First-principles data

* Fe2Co3Ni3 (P-4m2, no. 115), Mn incorporated on the Fe sublattice (next to 8 Co and 4 Ni), 1 in 8: GGA-PBEsol lattice constant a 3.507 Å, lattice parameter c 6.896 Å, doped-site bond distance d_avg, averaged over the 12 nearest neighbours 2.476 Å, change in cell volume per atom 0.182 %
* Sc2Cu2Bi (P4/mbm, no. 127): vdW-DF3-opt2 (remark: doubtful: it includes the strain energy of another functional's geometry) E_form -0.39 eV atom⁻¹
* SrAlInGe2O8 (P3, no. 143): GGA-PBEsol maximum phonon frequency at Γ (simulation cell) 1036 cm⁻¹
* Rh8Ni (I4/mmm), (110) surface, 11.3 Å film: r2SCAN+rVV10 work function φ 5.20 eV
* Ba2SrV2O8 (R-3m, no. 166): WC (remark: doubtful: it includes the strain energy of another functional's geometry) E_form -3.13 eV atom⁻¹
* Pt8Au (I4/mmm, no. 139), Ga incorporated on the Pt sublattice (next to 1 Au and 11 Pt), 1 in 24: GGA-PBEsol density of states within about 0.4 eV of the Fermi energy 1.282 states/eV per atom
* BaCeI4 (C2/c, no. 15), Sr incorporated on the Ba sublattice, 1 in 4: GGA-PBEsol total spin moment per cell 5.071 Bohr magnetons, largest local spin magnetic moment μ_spin 1.081 Bohr magnetons
* 2H-SnS2 (P-3m1), Si substituting for Sn, 16.7% Si: r2SCAN+rVV10 lattice constant a 3.599 Å, lattice parameter c 5.970 Å, doped-site bond distance d_avg, averaged over the 6 nearest neighbours 2.361 Å, change in cell volume per atom -3.245 %